Simulation summary

Formula; Symmetry; Case; Theory; Remark; Result
Cu2TeSe3; No. 9; -; WC; doubtful; hole effective mass m_h* harmonically averaged over directions 0.900 mₑ
Ga2AlAs3; C2; -; vdW-DF3-opt2; -; hole effective mass m_h* harmonically averaged over directions 0.111 mₑ
MgSbSe2Br; No. 12; -; LAK; -; hole effective mass m_h* harmonically averaged over directions 1.791 mₑ
HfZr3Se8; No. 166; -; r2SCAN+D3(BJ); -; hole effective mass m_h* harmonically averaged over directions 0.281 mₑ
K4LiAg3Ti2S8; No. 1; -; r²SCAN; doubtful; hole effective mass m_h* harmonically averaged over directions 1.224 mₑ
KLiCu2Br4; No. 23; -; r²SCAN; -; hole effective mass m_h* harmonically averaged over directions 1.159 mₑ
Cs2GeCl4Br2; No. 139; -; r²SCAN; doubtful; hole effective mass m_h* harmonically averaged over directions 1.552 mₑ
In3P2As; Pmn21; -; TASK; -; hole effective mass m_h* harmonically averaged over directions 0.195 mₑ
Ag4Ta3NbO12; Im-3m; -; MS1; -; hole effective mass m_h* harmonically averaged over directions 1.621 mₑ
HgSiO3; R-3c; -; r²SCAN; -; "hole effective mass m_h* harmonically averaged over directions 2.364 mₑ; median of the energy distribution of optical transitions 10.07 eV"
H4NI; P4/nmm; -; DFT-LDA; -; hole effective mass m_h* harmonically averaged over directions 1.135 mₑ
Sr4Cu4SOSe2F4; No. 107; -; AM05; doubtful; hole effective mass m_h* harmonically averaged over directions 0.848 mₑ
HgVO3; P-1; sheet, 1 layer; r2SCAN+D3(BJ); -; hole effective mass m_h* harmonically averaged over directions 2.395 mₑ
MgPbSSe; No. 187; -; DFT-LDA; -; hole effective mass m_h* harmonically averaged over directions 0.288 mₑ
Li2Ta5NbO16; No. 7; -; r2SCAN+rVV10; doubtful; hole effective mass m_h* harmonically averaged over directions 2.219 mₑ
CdBr2; No. 166; atomically thin sheet, 2 monolayers; MVS; doubtful; hole effective mass m_h* harmonically averaged over directions 1.096 mₑ
ZrSn3S7Se; No. 6; -; HLE17; doubtful; hole effective mass m_h* harmonically averaged over directions 0.571 mₑ
AgAlSiTeSe3; No. 1; -; r²SCAN; doubtful; hole effective mass m_h* harmonically averaged over directions 1.123 mₑ
ZnGa2PoTe3; Cm; -; r²SCAN; -; "hole effective mass m_h* harmonically averaged over directions 0.267 mₑ; ΔE_mix vs. Fmm2 ZnGa2Po4 and Fmm2 ZnGa2Te4 0.404 meV per atom"
HgNO3I; No. 62; -; rVV10; -; hole effective mass m_h* harmonically averaged over directions 3.195 mₑ
Cs2AgAuCl4F2; No. 69; -; GGA-PBEsol; doubtful: two programs disagree under PBEsol; hole effective mass m_h* harmonically averaged over directions 0.344 mₑ
KNa2Au3P2; No. 166; -; AM05; -; hole effective mass m_h* harmonically averaged over directions 0.194 mₑ
Mg10SeSTe8; No. 21; -; LMBJ; -; hole effective mass m_h* harmonically averaged over directions 0.645 mₑ
Zn3Si2GeP6; C2; -; r²SCAN; -; "hole effective mass m_h* harmonically averaged over directions 0.267 mₑ; G_VRH 57.51 GPa; VRH Young's modulus 142.5 GPa; ΔE_mix vs. P-4m2 ZnGeP2 and P-4m2 ZnSiP2 -0.539 meV per atom; VRH Poisson's ratio 0.239; longitudinal wave speed c_L in a polycrystal 6.750 km s⁻¹"